formula; theory; remark; standard deviation over sites of the effective correlation energy U [eV]
substitutional nitrogen impurity (N_O) in amorphous In-Ga-Zn-O of composition In:Ga:Zn = 2:1:3; DD-PBE0; "a learned potential made the glass; not checked against measurements, and a related check on crystals missed; a single hole may be bound too weakly"; 0.33